DFT (r2SCAN) predicts that a neutral ruthenium vacancy (site 1 of 3) in hexagonal Ru5Rh [#187] (54-atom cell) has a near-Fermi-level density of states (DOS, window half-width ≈ 0.4 eV) of 0.892 states/eV per atom.
DFT-PBEsol predicts that monoclinic Hf3Ti2TaN6 [#12] has a cell volume per atom of 10.6 Å³ per atom.
r²SCAN+rVV10 gives the (010) face of monoclinic FeSbSe [#14] (6.0 Å film) a surface energy per unit area of 1.20 J m⁻².
r²SCAN0 predicts that cinnabar-type cadmium telluride has a calculated largest gap near E_F of 1.815 eV and a calculated occupied-unoccupied gap of 1.815 eV. Measurements on CdTe (phase not stated) find a band gap of 1.5 eV (rounded value).
DFT-PBEsol predicts that a neutral Pd-on-Ga antisite in Y2PdGa [Fm-3m] (32-atom cell, from the pure elements) has a formation energy E_f of -0.70 eV.
DFT (LDA) predicts that the (100) face of tetragonal SrNbIr [#129] (11.3 Å film) has a near-Fermi-level density of states (DOS, window half-width ≈ 0.2 eV) of 1.062 states/eV per atom.
DFT-PBEsol predicts that hafnium incorporated on the calcium sublattice in cubic CaAgCu4 [#216] (1 in 4) has a near-Fermi-level density of states (DOS, window half-width ≈ 0.4 eV) of 0.465 states/eV per atom.
DFT (r2SCAN) gives the (11-20) face of trigonal ordered In0.25Al0.75As0.75Sb0.25 [#156] (10.4 Å film) an IP of 5.22 eV.
DFT (r2SCAN) predicts that orthorhombic ScPd4ZnInGa [#71] has a cell volume per atom of 15.9 Å³ per atom.
HSE03 predicts that Ga3Al2N2As3 [R3m] has a calculated bandgap of 0.00 eV.
TM predicts that neutral interstitial vanadium in monoclinic RbVP2S7 [#5] (33-atom cell) has a calculated largest gap near E_F of 0.474 eV and a calculated occupied-unoccupied gap of 0.474 eV.
DFT-PBEsol predicts that cadmium incorporated on the lithium sublattice in monoclinic RbLiMoO4 (rubidium lithium molybdate) [#9] (1 in 4) has a net spin magnetization integrated over the cell of 1 Bohr magnetons and a max. atomic spin moment m_s of 0.145 Bohr magnetons.